Ag4 Sb1 Sn1 (P4/mmm, #123), (110) biaxial strain, ε = +0.5%
functional: HSE06
remark: doubtful: the k-mesh, or the interpolation on it, may be too coarse; without LO-TO splitting
ω_max(Γ): 142 cm-1

Cl1 I2 Rh1 (C2/m, #12)
functional: HSE06+D3
average distance from I to its 2 nearest neighbors: 2.633 angstrom

Ge1 Te1 (R-3m, #166)
functional: HSE06
calculated bandgap energy: 0.0 eV
experimental value: Ge1 Te1 (amorphous): optical gap 0.52 eV (298 K, photon energy where absorption coefficient is 100 cm-1)

Ir1 O2 Pd1 (R-3m, #166)
functional: r²SCAN
remark: doubtful: two programs disagree under PBEsol
ħω_p,c: 0.583 eV
c-axis resistivity scaling figure of merit (ρ0λ): 680.9 10⁻¹⁶ Ω m²